[r2SCAN] (111) CsCl-type YAg surface, terminated by a half-occupied layer of Ag over Y: electron work function = 3.00 eV
[r2SCAN with HSE06 band edges] ordered Ga0.25Al0.75N in Pmn21, no. 31, point defect Va_Ga: unpaired-electron count n_unp at a net charge of -2 = 1, unpaired-electron count n_unp at a net charge of -3 = 0.00
[r2SCAN+rVV10 with HSE06 band edges] chalcostibite copper antimony disulfide, point defect Va_Cu, in the growth that favours it most (remark: further charges may be stable): defect formation energy at mid-gap = 0.18 eV
[HSE06] Ag2ZnSnTe4 in I-4, no. 82, point defect Sb_Sn: (+/0) thermodynamic transition level above the valence band edge = 0.43 eV, (+/0) thermodynamic transition level below the conduction band edge = 0.45 eV
[r2SCAN] zinc monoarsenide in Pbca, no. 61, As_Zn–Zn_As double antisite, charge: 0: swap energy ΔE_swap for two nearby atoms = 2.20 eV
[r2SCAN with HSE06 band edges] Al2GeO4F2 in Pnma, no. 62, point defect Cl_O, site 4c at 0.03 0.25 0.28: zero-phonon line (ZPL) for hole capture at q = 0 = 4.63 eV, structural relaxation energy after a defect of charge 0 captures a hole = 2.02 eV, average phonon energy for hole capture in charge state 0 = 54 meV, lower bound on the electron–phonon coupling strength (Huang–Rhys S) for hole capture at defect charge 0 = 37.7, classical activation barrier to radiationless hole capture at a centre of charge 0 = 0.85 eV, peak emission energy E_em for hole capture at charge 0 (if radiative) = 2.61 eV
[r2SCAN] YRh2B2C in I4/mmm, no. 139, neutral point defect Va_Y, Y-rich: defect formation energy without geometry optimisation = 6.12 eV, net magnetic moment change Δμ = 0.0 Bohr magnetons
[r2SCAN with HSE06 band edges] SrMg3TiN4 in I41/a, no. 88, point defect Al_Ti (remark: further charges may be stable): (0/−) thermodynamic transition level above the valence band edge = 0.66 eV, (0/−) thermodynamic transition level below the conduction band edge = 2.94 eV
[r2SCAN with HSE06 band edges] Ba2(BO3)Br in P-3m1, interstitial O (remark: further charges may be stable): (0/−) thermodynamic transition level above the valence band edge = 1.91 eV, (0/−) thermodynamic transition level below the conduction band edge = 2.98 eV, (−/2−) thermodynamic transition level above the valence band edge = 2.24 eV, (−/2−) thermodynamic transition level below the conduction band edge = 2.64 eV
[HSE06] (20-25) Ca2Pt3O8 surface in R-3m, no. 166, terminated by Ca over O, from the bulk band edges: electron affinity = 2.64 eV
[HSE06] Cd3SeS2 in Fdd2, no. 43, point defect Va_Se (remark: further charges may be stable): (2+/0) thermodynamic transition level above the valence band edge = 1.27 eV, (2+/0) thermodynamic transition level below the conduction band edge = 0.62 eV
[r2SCAN with HSE06 band edges] Sr2BN2F in Pnma, no. 62, point defect Be_B: zero-phonon line (ZPL) for electron capture at q = 0 = 2.71 eV, lattice reorganization energy λ (e⁻ capture, initial q = 0) = 0.69 eV, average phonon energy for electron capture in charge state 0 = 55 meV, lower bound to the Huang-Rhys S factor for electron capture at a centre in charge state 0 = 12.6, configuration-coordinate crossing-point barrier for electron capture by the 0 charge state = 1.48 eV, emission peak energy for radiative electron capture in charge state 0 = 2.02 eV
[HSE06] zircon-type hafnium silicate, H_i–Va_Hf (remark: v_Hf–H_i(-5) may not be converged): metastable (4−/5−) thermodynamic transition level above the valence band edge = 4.85 eV, metastable (4−/5−) thermodynamic transition level below the conduction band edge = 2.39 eV
[r2SCAN with HSE06 band edges] α-Al4SiC4, point defect Ti_Al, site 2b at 1/3 2/3 0.08, in the growth that favours it most (remark: further charges may be stable): defect formation energy at mid-gap = 0.98 eV
[r2SCAN] silicon pyrophosphate in P63/m, no. 176, neutral point defect Va_Si, Si-rich: E_f = 17.10 eV
[HSE06] MgHg3S4 in P-43m, F on S's site: (+/0) thermodynamic transition level above the valence band edge = 1.37 eV, (+/0) thermodynamic transition level below the conduction band edge = 0.00 eV
[r2SCAN+rVV10] C14H12F2MgO6 in P21/c, no. 14: E_exfol = 12.7 meV/Å^2, exfoliation energy = 9 meV atom⁻¹, monolayer ionization energy = 6.82 eV, electron affinity (EA) of a single layer = 2.87 eV, vertical distance between the top and bottom atoms of a layer = 14.37 Å
[r2SCAN+rVV10] (103) stannite Ag2CdGeSe4 surface in I-42m, no. 121, terminated by Se over Ge and, on the other side, terminated by Ag over Se: average surface energy = 0.45 J/m^2, average tensile surface stress (τ_11 + τ_22)/2 = 0.4 N/m
[HSE06] MgAl2O4 spinel in Fd-3m, V on Mg's site: zero-phonon line (ZPL) for hole capture at q = 0 = 5.03 eV, structural relaxation energy after a defect of charge 0 captures a hole = 1.33 eV, average phonon energy for hole capture in charge state 0 = 86 meV, lower bound on the electron–phonon coupling strength (Huang–Rhys S) for hole capture at defect charge 0 = 15.5, classical activation barrier to radiationless hole capture at a centre of charge 0 = 2.58 eV, peak emission energy E_em for hole capture at charge 0 (if radiative) = 3.71 eV
[r2SCAN+rVV10] (001) C12H16AgClN4O6 surface in P-421c, no. 114, terminated by 2 H over 2 H (out of H2O2), 2 C (out of C2N2), 2 H, C2O (out of C4O), a half-occupied layer of H, 2 C (out of C4O), 2 N (out of C2N2), 2 O (out of H2O2) and AgCl: energy per unit area to cleave the crystal = 33.7 meV/Å^2, isotropic surface stress f (tensile positive) = -0.1 N/m
[r2SCAN] gadolinium titanate pyrochlore: magnetic moment per atom = 0.00 μB/atom
[r2SCAN] calcium fluoride in Fm-3m, no. 225, point defect O_F: (0/−) thermodynamic transition level above the valence band edge = 3.07 eV
[r2SCAN with HSE06 band edges] Sr3B6O11F2 in P21, no. 4, point defect Va_F, site 2a at 0.34 0.44 0.9 (remark: further charges may be stable): (+/0) thermodynamic transition level above the valence band edge = 5.10 eV, (+/0) thermodynamic transition level below the conduction band edge = 2.14 eV, (0/−) thermodynamic transition level above the valence band edge = 6.14 eV, (0/−) thermodynamic transition level below the conduction band edge = 1.10 eV
[HSE06] Mo(Se0.75S0.25)2 in P63/mmc, no. 194, random solid solution: calculated VBM–CBM gap = 1.41 eV